DFT results

orthorhombic Cd2SnO4 was studied in DFT (r2SCAN), where its shortest Sn–O bond length equals 2.05 Å and its shortest Cd–O bond length equals 2.27 Å.
Within DFT (r2SCAN), Sr2MgGe2O7 (P-421m, #113) is found to have a shortest Ge–O bond length of 1.73 Å, a shortest Mg–O bond length of 1.94 Å and a shortest Sr–O bond length of 2.57 Å.
CuInP2Se6 (P-31c) was studied in r²SCAN+rVV10, where its shortest P–Se bond length equals 2.20 Å, its shortest Cu–Se bond length equals 2.67 Å and its shortest In–Se bond length equals 2.77 Å.
Within DFT (r2SCAN), Zn2Si2SbAs3 (C2, #5) is found to have a shortest Si–As bond length of 2.37 Å, a shortest Zn–As bond length of 2.44 Å and a shortest Si–Sb bond length of 2.55 Å.
Within DFT (r2SCAN), NaPO3NH3 (P63, #173) is found to have a shortest N–H bond length of 1.04 Å, a shortest P–O bond length of 1.51 Å and a shortest Na–O bond length of 2.39 Å.
GaCr3VTe8 (R3m, #160) was studied in r²SCAN+rVV10, where its shortest Ga–Te bond length equals 2.62 Å, its shortest V–Te bond length equals 2.67 Å and its shortest Cr–Te bond length equals 2.69 Å.
Mo8P5 (Pm, #6) was studied in DFT (r2SCAN), where its shortest Mo–P bond length equals 2.35 Å.
Within DFT (r2SCAN), Li4Ca(BO3)2 (Pnnm, #58) is found to have a shortest B–O bond length of 1.37 Å, a shortest Li–O bond length of 1.92 Å and a shortest Ca–O bond length of 2.32 Å.
Within DFT (r2SCAN), Bi2Ge3S6 (C2/m, #12) is found to have a shortest Ge–S bond length of 2.39 Å and a shortest Bi–S bond length of 2.68 Å.
Within DFT (r2SCAN), NH4La(SO4)2 (P21/m, #11) is found to have a shortest N–H bond length of 1.02 Å, a shortest S–O bond length of 1.46 Å and a shortest La–O bond length of 2.42 Å.
Ag2ZnSnTe2S2 (Fmm2) was studied in r²SCAN+rVV10, where its shortest Zn–S bond length equals 2.37 Å, its shortest Sn–S bond length equals 2.49 Å, its shortest Ag–S bond length equals 2.51 Å and its shortest Zn–Te bond length equals 2.64 Å.
Within DFT (r2SCAN), Ca7CuPt2O12 (C2, #5) is found to have a shortest Cu–O bond length of 1.98 Å, a shortest Pt–O bond length of 2.01 Å and a shortest Ca–O bond length of 2.27 Å.
Within r²SCAN+rVV10, Sb2S3 (C2/m) is found to have a shortest Sb–S bond length of 2.44 Å.
NiNb3Se6 (P6322) was studied in DFT (r2SCAN), where its shortest Ni–Se bond length equals 2.52 Å and its shortest Nb–Se bond length equals 2.60 Å.
Within DFT (r2SCAN), benitoite-type BaZrSi3O9 is found to have a shortest Si–O bond length of 1.61 Å, a shortest Zr–O bond length of 2.09 Å and a shortest Ba–O bond length of 2.78 Å.
La2TeS2 (P-3m1, #164) was studied in r²SCAN+rVV10, where its shortest La–S bond length equals 2.83 Å and its shortest La–Te bond length equals 3.42 Å.
Within r²SCAN+rVV10, NiTe (R-3m, #166) is found to have a shortest Ni–Te bond length of 2.47 Å.
Within r²SCAN+rVV10, Rb2NaP (P63/mmc, #194) is found to have a shortest Na–P bond length of 3.05 Å and a shortest Rb–Na bond length of 3.53 Å.
Within DFT (r2SCAN), LiNO3 (R-3c) is found to have a shortest N–O bond length of 1.25 Å and a shortest Li–O bond length of 2.14 Å.
V6Al2C (Immm, #71) was studied in DFT (r2SCAN), where its shortest V–C bond length equals 1.97 Å and its shortest V–Al bond length equals 2.66 Å.
Ba3Al2S6 (C2/c) was studied in r²SCAN+rVV10, where its shortest Al–S bond length equals 2.21 Å and its shortest Ba–S bond length equals 3.11 Å.
Within DFT (r2SCAN), Y3Mg2Sb3O14 (R-3m, #166) is found to have a shortest Sb–O bond length of 1.93 Å, a shortest Mg–O bond length of 2.02 Å and a shortest Y–O bond length of 2.28 Å.
SrCaZnAs2 (Cmc21, #36) was studied in r²SCAN+rVV10, where its shortest Zn–As bond length equals 2.53 Å, its shortest Ca–As bond length equals 2.89 Å and its shortest Sr–As bond length equals 3.10 Å.
Sn3GeTe4 (R3m, #160) was studied in r²SCAN+rVV10, where its shortest Ge–Te bond length equals 2.84 Å and its shortest Sn–Te bond length equals 3.05 Å.